Simulation summary

[transition-state theory with Eckart tunneling on ωB97M-V//ωB97X-D3(BJ)] gas-phase reaction Sn(CH3)(NH2)3 + NH3 → Sn(NH2)4 + CH4 (remark: this method missed its lab check on rates): log10 of the rate constant in cm³ molecule⁻¹ s⁻¹ (100 °C, high-pressure limit) = -35.3, log10 of the rate constant in cm³ molecule⁻¹ s⁻¹ (200 °C, high-pressure limit) = -31.0, log10 of the rate constant in cm³ molecule⁻¹ s⁻¹ (300 °C, high-pressure limit) = -28.1, log10 of the rate constant in cm³ molecule⁻¹ s⁻¹ (400 °C, high-pressure limit) = -26.0